Simulation summary

According to WC, In2 N1 P1 (No. 156) (pressurized to 1.5 GPa) has a theoretical electronic band gap of 0.00 eV.
According to rVV10, ordered Hf0.5Zr0.5S2 (No. 15) has a volume of 22.9 A^3/atom.
According to HSE06, C1 Ge1 Sn8 (No. 160) has a theoretical electronic band gap of 0.00 eV.
At the HSE06 level, F1 Na3 Te1 (No. 221) (biaxially strained by -0.8% in the (001) plane) shows a volume of 20.3 A^3/atom.
According to MS1, RbKNaRhH6 (P3m1) has an E_f of -0.41 eV per atom.
According to r²SCAN, Hf3 S2 Se1 (No. 63) has an E_f of -1.43 eV per atom.
At the r²SCAN level, Mg2ScNbO6 (R3) shows a hole conductivity effective mass (directional harmonic mean) of 2.067 m0.
According to r²SCAN, Fe2 Ge5 Mn4 Si1 (No. 71) has a mean bond length at the Si site for 6-fold coordination of 2.470 Å.